Computed values

cubic BAs [F-43m], interstitial Cl, charge +1 / r2SCAN meta-GGA (remark: rough, as an atom is too loosely held to be harmonic) / on-site force constant of Cl (softest direction) 2.5 eV/Å² / on-site force constant of Cl (intermediate direction) 14.2 eV/Å² / on-site force constant of Cl (stiffest direction) 39.8 eV/Å²
4H-silicon carbide, chlorine incorporated on the carbon sublattice, 4H, hexagonal carbon site, neutral defect with 1 unpaired electron / HSE06 hybrid DFT (remark: from a small supercell, whose images affect the defect strongly) / on-site force constant of Cl (softest direction) 7.5 eV/Å² / on-site force constant of Cl (intermediate direction) 11.4 eV/Å² / on-site force constant of Cl (stiffest direction) 12.6 eV/Å²